Computed values

Compound & Case & Method & Remark & Result \\
\hline
magnesium and zirconium co-doped AlN, hexagonal BN-like polymorph with planarity enforced, 16.7% and 16.7% of cation sites respectively & in-plane cell vectors of the wurtzite phase's (0001) plane scaled by -2% biaxial strain, one special quasi-random Al32Mg8Zr8N48 cell & PBEsol & the same calculation in HSE06 missed its lab check & calculated band-gap energy (counting any defect levels) 0.73 eV \\
P21/c HfO2 with 6.25% of the cations replaced by Y and 3.12% by Mo & fully relaxed, single Hf29Y2MoO64 SQS & HSE06 on r2SCAN+rVV10 geometries & not checked against measurements & calculated band-gap energy (counting any defect levels) 3.02 eV \\
Pca2₁ ZrO2 & epitaxial constraint: polar phase (011), biaxial strain +3%, orientation chosen by lowest energy for this phase & HSE06 on r2SCAN+rVV10 geometries & not checked against measurements & calculated band-gap energy 5.49 eV \\
Hf0.5Zr0.5O2:Sn (Pca2₁, Sn on 6.25% of cation sites) & (111) film, ε_xx = ε_yy = +2%, single SQS cell (Hf15Zr15Sn2O64), lowest unconstrained switching pathway found, 32 f.u. switched & HSE06 on r2SCAN+rVV10 geometries & - & calculated band-gap energy (at the transition state) 5.66 eV \\
polar orthorhombic (Pca21) Hf0.5Zr0.5O2 with Y on 6.25% of the cation sites and Ta on 6.25% of the cation sites & clamped to the polar phase's (001) plane at -2% biaxial strain, in its own lowest orientation, one quasi-random Hf14Zr14Y2Ta2O64 cell & HSE06 on r2SCAN+rVV10 geometries & not checked against measurements & calculated band-gap energy (counting any defect levels) 5.32 eV \\
ZnBr2/PtSe2 bilayer with CdI2-type ZnBr2 over PtSe2, antiparallel, in AbC AcB stacking & stacking listed bottom to top, anions in uppercase, layers strained to a common in-plane lattice constant & r2SCAN+rVV10 & not checked against measurements & calculated band-gap energy 1.61 eV \\
AbA BcB-stacked Janus bilayer WSSe (Se-W-S/S-W-Se) & +4% in-plane biaxial strain, sites labeled bottom to top, uppercase for anions and lowercase for cations & HSE06 on r2SCAN+rVV10 geometries & not checked against measurements & calculated band-gap energy 0.76 eV \\
S-substituted tetragonal Hf0.5Zr0.5O2 (P42/nmc) with S on 1.56% of the anion sites & fully relaxed, single Hf16Zr16O63S SQS & HSE06 & not checked against measurements; the tetragonal cell is distorted, and is tetragonal only on average & calculated band-gap energy (counting any defect levels) 4.93 eV \\
Si/Ti-codoped HfO2 in the antipolar Pbca phase, 6.25 cation% Si and 6.25 cation% Ti & fully relaxed, single Hf28Si2Ti2O64 SQS & PBEsol & not checked against measurements & calculated band-gap energy (counting any defect levels) 2.81 eV \\
polar Pca2₁ Hf0.5Zr0.5O2 containing Be on 3.12% of cation sites together with compensating O-site vacancies on 1.56% of O sites & (001)-oriented film at -2% epitaxial strain, biaxial, one Zr16Hf15BeO63 special quasirandom structure, uniform switching in which polar layers become spacers and vice versa & HSE06 on r2SCAN+rVV10 geometries & - & calculated band-gap energy (at the transition state) 5.66 eV \\
B4 GaN with 8.33% P occupancy of the anion site & Ga48P4N44 supercell, cell shape and volume relaxed to zero stress & r²SCAN & the same calculation in HSE06 missed its lab check & calculated band-gap energy (counting any defect levels) 2.00 eV \\
P42/nmc tetragonal modification of Hf0.5Zr0.5O2 & coherent with the (011) plane of the polar phase at +1% biaxial strain, in its own most stable orientation, one SQS supercell (Hf16Zr16O64) & HSE06 on r2SCAN+rVV10 geometries & not checked against measurements & calculated band-gap energy 5.99 eV \\
polar Pca2₁ Hf0.25Zr0.75O2 containing Mg on 6.25% of cation sites together with compensating O-site vacancies on 3.12% of O sites & fully relaxed, single Zr23Hf7Mg2O62 SQS & PBEsol & not checked against measurements & calculated band-gap energy (counting any defect levels) 3.71 eV \\
sphalerite-type Al0.75Sc0.25N with Mg and Zr occupying 8.33% and 8.33% of the cation sublattice, respectively & fully relaxed, single Al28Sc12Zr4Mg4N48 SQS & LDA & the same calculation in HSE06 missed its lab check & calculated band-gap energy (counting any defect levels) 2.14 eV \\
tetragonal (P42/nmc) HfO2 with Sc on 6.25% of the cation sites and H on 3.12% of the anion sites & stress-free, one quasi-random Hf30Sc2O62H2 cell & PBEsol & not checked against measurements & calculated band-gap energy (counting any defect levels) 4.28 eV \\
Cr-substituted GaN in the layered hexagonal phase, kept flat, with Cr at 16.7% cation-site occupancy & fully relaxed, single Ga40Cr8N48 SQS & HSE06 on r2SCAN+rVV10 geometries & this method missed its lab check & calculated band-gap energy (counting any defect levels) 1.85 eV \\
P21/c ZrO2 with 12.5% of the cations replaced by Sc and 6.25% by W & fully relaxed, single Zr26Sc4W2O64 SQS & HSE06 & not checked against measurements & calculated band-gap energy (counting any defect levels) 3.91 eV \\
rutile TiO2 supercell of 12 formula units with 3 Ti replaced by B and another 1 B added interstitially & stress-free P1 structure, lowest-energy arrangement identified & LDA & not checked against measurements; the rutile cell is partly reconstructed; the rutile cell can't hold a distortion that may lower it & calculated band-gap energy 2.37 eV \\
a bilayer of H-MoSeTe (Te-Mo-Se from the bottom) on H-MoSeTe (Se-Mo-Te from the bottom) in AbA BaB stacking & sites lettered from the bottom, anions in capitals & HSE06 on r2SCAN+rVV10 geometries & not checked against measurements & calculated band-gap energy 1.56 eV \\
polar Pca2₁ Hf0.5Zr0.5O2 containing Ba on 6.25% of cation sites together with compensating O-site vacancies on 3.12% of O sites & +2% biaxially strained (001) film, disorder represented by a single Hf15Zr15Ba2O62 SQS, concerted polarization flip via Pbcm as the oxygens pass between cations from one side of their plane to the other & HSE06 on r2SCAN+rVV10 geometries & - & calculated band-gap energy (at the transition state) 4.95 eV \\
wurtzite ZnO with Mn on 8.33% of the cation sites & stress-free, one quasi-random Zn44Mn4O48 cell, uniform polarization reversal through the layered hexagonal structure & HSE06 on r2SCAN+rVV10 geometries & a structure has almost no gap, so the k-mesh may be too coarse & calculated band-gap energy (at the transition state) 1.43 eV \\
a parallel bilayer of MgBr2 on SnSe2 in AbC AbC stacking & sites lettered from the bottom, anions in capitals, strained to a common lattice & rev-vdW-DF2 with spin-orbit coupling & not checked against measurements & calculated band-gap energy 0.66 eV \\
non-polar orthorhombic (Pbcn) HfO2 with La on 6.25% of the cation sites and compensating vacancies on 1.56% of the O sites, with the dopants filling adjacent cation planes in turn, normal to the polar phase's b axis & Hf30La2O63 supercell, cell shape and volume relaxed to zero stress & HSE06 on r2SCAN+rVV10 geometries & not checked against measurements & calculated band-gap energy (counting any defect levels) 5.20 eV \\
antipolar orthorhombic (Pbca) Hf0.5Zr0.5O2 doped with 3.12 cat.% Ba, charge-compensated by oxygen vacancies on 1.56% of the O sites & coherent with the (111) plane of the polar phase at -1% biaxial strain, in its own most stable orientation, one SQS supercell (Zr16Hf15BaO63) & HSE06 on r2SCAN+rVV10 geometries & not checked against measurements & calculated band-gap energy (counting any defect levels) 5.55 eV \\
bilayer of H-WSTe (S-W-Te from the bottom) on H-WSTe (Te-W-S from the bottom) in AbA CbC stacking & registry given bottom first, anions in caps & r2SCAN+rVV10 & not checked against measurements & calculated band-gap energy 0.59 eV \\
perovskite-type BaTiO3 incorporating 1 Ga on the Ti sublattice and 1 H in the interstices per 8 formula units & stress-free P1 structure, lowest-energy arrangement identified & DD-PBE0 on r2SCAN+rVV10 geometries & not checked against measurements & calculated band-gap energy 3.72 eV \\
indium and gadolinium co-doped AlN, hexagonal BN-like polymorph with planarity enforced, 16.7% and 16.7% of cation sites respectively & fully relaxed, single Al32In8Gd8N48 SQS & HSE06 on r2SCAN+rVV10 geometries & this method missed its lab check; 4f levels left out & calculated band-gap energy (counting any defect levels) 2.64 eV \\
polar orthorhombic (Pca21) HfO2 with Sc on 6.25% of the cation sites and compensating vacancies on 1.56% of the O sites & (001) film at -2% biaxial strain, one quasi-random Hf30Sc2O63 cell, uniform polarization reversal through the tetragonal structure & HSE06 on r2SCAN+rVV10 geometries & - & calculated band-gap energy (at the transition state) 5.70 eV \\
wurtzite-type AlN with strontium substituted on 8.33% and silicon on 8.33% of the cation sites & stress-free, one Al40Sr4Si4N48 SQS, most favourable unconstrained ferroelectric reversal path identified in a cell of 48 f.u. & HSE06 on r2SCAN+rVV10 geometries & - & calculated band-gap energy (at the transition state) 3.58 eV \\
t-phase HfO2 (P42/nmc) with 6.25% Sr (cation-site basis) and 3.12% compensating O vacancies (O-site basis) & coherent with the (001) plane of the polar phase at 0% biaxial strain, in its own most stable orientation, one SQS supercell (Hf30Sr2O62) & r²SCAN & not checked against measurements; the tetragonal cell is distorted, and is tetragonal only on average & calculated band-gap energy (counting any defect levels) 4.71 eV \\
layered hexagonal (held flat) GaN with Zn on 16.7% of the cation sites and Hf on 16.7% of the cation sites & clamped to the wurtzite phase's (0001) plane at +2% biaxial strain, one quasi-random Ga32Zn8Hf8N48 cell & HSE06 on r2SCAN+rVV10 geometries & this method missed its lab check & calculated band-gap energy (counting any defect levels) 2.47 eV \\
GaN in the NaCl (B1) structure containing 4.17% lithium and 4.17% phosphorus on the metal sites & fully relaxed, single Ga44Li2P2N48 SQS & HSE06 on r2SCAN+rVV10 geometries & this method missed its lab check & calculated band-gap energy (counting any defect levels) 2.26 eV \\